| formula | space group | theory | mean atomic volume [A^3/atom] |
|---|---|---|---|
| monoclinic Tl₃AsSe₂S | Cm, #8 | DFT (LDA) | 26.1 |